First-principles data

HSE06 predicts that the Hf–N complex (Hf_Y–N_O) in cubic Y2O3 (charge +1, spin 1/2, on the Y site with 6 O at a mean 2.28 Å, about C1 symmetry, nucleus: O with 1 Hf at 2.17 Å and 3 Y at 2.30 to 2.33 Å, 2.77 Å from the atom with the most spin) has a smallest-magnitude principal value of the ¹⁷O hyperfine tensor of -3.24 MHz, an oxygen-17 hyperfine interaction tensor eigenvalue with the middle absolute value of -3.34 MHz, a ¹⁷O principal hyperfine coupling constant (largest in magnitude) of -23.0 MHz and a core-polarisation term of the isotropic ¹⁷O HFCC of 5.26 MHz.
r2SCAN on HSE06 geometries gives Sc on Hf's site next to interstitial H in HfZrO4 [Pc] (polar orthorhombic phase, Hf and Zr in alternate (001) planes, charge +1, spin 1/2, about C1 symmetry, nucleus: O with 2 Zr at 2.04 to 2.14 Å and 1 Hf at 2.15 Å, 2.77 Å from the atom with the most spin) (remark: in a test radical the isotropic part was over 25% off the all-electron value) an isotropic hyperfine interaction with the oxygen-17 nucleus of -5.43 MHz and a ¹⁷O anisotropic HFCC A_aniso (A∥ = A_iso + 2A_aniso) of -4.63 MHz.